Simulation summary

Boron substituting for sulfur in zinc-blende ZnS (space group F-43m, #216) was studied in DFT (r2SCAN) (remark: the spin is unsure; this charge state isn't settled), where its m_loc(B), q = -2, PAW-sphere projection equals 0.25 μ_B.